Calculated properties

Formula & Space group & Theory & Remark & Result \\
\hline
Y$_2$AgP$_2$O & C2/m, monoclinic & r2SCAN+SOC & The undoped crystal's own electrons and holes change the coefficient by 10 μV/K or more up to 10¹⁹ per cm³ at 300 K, up to 10²⁰ at 600 K and up to 10²⁰ at 900 K, and the second set's often at heavier doping and lower temperature too. Those values, of which some even have their sign reversed, hang on the gap, and on giving electrons and holes the same relaxation time. r2SCAN usually makes a gap too narrow. HSE06 gives these bands a gap of 0.35 eV & intrinsic conductivity per relaxation time σ/τ at 300 K along the least conductive axis 0.15 ×10¹⁸ per Ω m s; intrinsic conductivity per relaxation time σ/τ at 600 K along the least conductive axis 1.1 ×10¹⁸ per Ω m s; intrinsic conductivity per relaxation time σ/τ at 900 K along the least conductive axis 2.6 ×10¹⁸ per Ω m s \\
ZnSnAsP & Cc, monoclinic & r2SCAN+SOC & The undoped crystal's own electrons and holes change the coefficient by 10 μV/K or more up to 10¹⁸ per cm³ at 900 K, and the second set's often at heavier doping and lower temperature too. Those values hang on the gap, and on giving electrons and holes the same relaxation time. r2SCAN usually makes a gap too narrow. HSE06 gives these bands a gap of 1.14 eV & intrinsic conductivity per unit relaxation time (σ/τ) along the best-conducting principal axis at T = 600 K 0.0032 ×10¹⁸ per Ω m s; intrinsic conductivity per unit relaxation time (σ/τ) along the best-conducting principal axis at T = 900 K 0.062 ×10¹⁸ per Ω m s; undoped σ/τ along the second-best conducting axis at 600 K 0.0027 ×10¹⁸ per Ω m s; undoped σ/τ along the second-best conducting axis at 900 K 0.054 ×10¹⁸ per Ω m s; intrinsic conductivity per relaxation time σ/τ at 600 K along the least conductive axis 0.0024 ×10¹⁸ per Ω m s; intrinsic conductivity per relaxation time σ/τ at 900 K along the least conductive axis 0.047 ×10¹⁸ per Ω m s \\
pyrite-type platinum dibismuthide & - & HSE06+SOC & - & 300 K conductivity-to-relaxation-time ratio (undoped) 97 ×10¹⁸ per Ω m s; 600 K conductivity-to-relaxation-time ratio (undoped) 100 ×10¹⁸ per Ω m s; 900 K conductivity-to-relaxation-time ratio (undoped) 110 ×10¹⁸ per Ω m s \\
ScSbS$_3$ & P2$_1$/m, monoclinic & r2SCAN+SOC & The undoped crystal's own electrons and holes change the coefficient by 10 μV/K or more up to 10¹⁸ per cm³ at 900 K, and the second set's often at heavier doping and lower temperature too. Those values hang on the gap, and on giving electrons and holes the same relaxation time. r2SCAN usually makes a gap too narrow. HSE06 gives these bands a gap of 1.31 eV & 600 K conductivity-to-relaxation-time ratio (undoped) 0.00085 ×10¹⁸ per Ω m s; 900 K conductivity-to-relaxation-time ratio (undoped) 0.026 ×10¹⁸ per Ω m s \\
yttrium sesquichloride & C2/m, monoclinic & r2SCAN+SOC & The undoped crystal's own electrons and holes change the coefficient by 10 μV/K or more up to 10¹⁸ per cm³ at 600 K and up to 10²⁰ at 900 K, and the second set's often at heavier doping and lower temperature too. Those values, of which some even have their sign reversed, hang on the gap, and on giving electrons and holes the same relaxation time. r2SCAN usually makes a gap too narrow. HSE06 gives these bands a gap of 1.22 eV & 600 K conductivity-to-relaxation-time ratio (undoped) 0.0034 ×10¹⁸ per Ω m s; 900 K conductivity-to-relaxation-time ratio (undoped) 0.075 ×10¹⁸ per Ω m s \\
PdSb2S4 & P21/c & r2SCAN+SOC & The undoped crystal's own electrons and holes change the coefficient by 10 μV/K or more up to 10¹⁹ per cm³ at 900 K, and the second set's often at heavier doping and lower temperature too. Those values hang on the gap, and on giving electrons and holes the same relaxation time. r2SCAN usually makes a gap too narrow. HSE06 gives these bands a gap of 1.40 eV & intrinsic conductivity per unit relaxation time (σ/τ) along the best-conducting principal axis at T = 600 K 0.0043 ×10¹⁸ per Ω m s; intrinsic conductivity per unit relaxation time (σ/τ) along the best-conducting principal axis at T = 900 K 0.10 ×10¹⁸ per Ω m s; undoped σ/τ along the second-best conducting axis at 600 K 0.0039 ×10¹⁸ per Ω m s; undoped σ/τ along the second-best conducting axis at 900 K 0.090 ×10¹⁸ per Ω m s; intrinsic conductivity per relaxation time σ/τ at 600 K along the least conductive axis 0.0022 ×10¹⁸ per Ω m s; intrinsic conductivity per relaxation time σ/τ at 900 K along the least conductive axis 0.055 ×10¹⁸ per Ω m s \\
Sc$_2$GeTe$_4$ & C2/m, monoclinic & r2SCAN+SOC & The undoped crystal's own electrons and holes change the coefficient by 10 μV/K or more up to 10¹⁹ per cm³ at 600 K and up to 10²⁰ at 900 K, and the second set's often at heavier doping and lower temperature too. Those values, of which some even have their sign reversed, hang on the gap, and on giving electrons and holes the same relaxation time. r2SCAN usually makes a gap too narrow. HSE06 gives these bands a gap of 0.66 eV & 300 K conductivity-to-relaxation-time ratio (undoped) 0.0025 ×10¹⁸ per Ω m s; 600 K conductivity-to-relaxation-time ratio (undoped) 0.23 ×10¹⁸ per Ω m s; 900 K conductivity-to-relaxation-time ratio (undoped) 1.4 ×10¹⁸ per Ω m s \\
hexagonal WO3 & P6/mmm & r2SCAN+SOC & The undoped crystal's own electrons and holes change the coefficient by 10 μV/K or more up to 10¹⁸ per cm³ at 600 K and up to 10¹⁹ at 900 K, and the second set's often at heavier doping and lower temperature too. Those values, of which some even have their sign reversed, hang on the gap, and on giving electrons and holes the same relaxation time. r2SCAN usually makes a gap too narrow. HSE06 gives these bands a gap of 1.68 eV & intrinsic a-axis conductivity normalised by the relaxation time τ at 600 K 0.0018 ×10¹⁸ per Ω m s; intrinsic a-axis conductivity normalised by the relaxation time τ at 900 K 0.063 ×10¹⁸ per Ω m s; conductivity-to-relaxation-time ratio (undoped, c direction, 600 K) 0.0055 ×10¹⁸ per Ω m s; conductivity-to-relaxation-time ratio (undoped, c direction, 900 K) 0.19 ×10¹⁸ per Ω m s \\